Calculated properties

CH$_3$C(CH)NCHCH* dissociation to CH$_3$CCH* and CHCHN* on the mixed Ni/Si termination of NiSi(010) (b < a < c setting) | rev-vdW-DF2 | N-C distance in the transition state (breaking bond): 2.13 Å | magnitude of the transition state's imaginary frequency (rigid slab): 190 cm-1 | net Bader charge on the adsorbate in the transition state: -2.74 e | zero-point correction to the forward barrier: -0.10 eV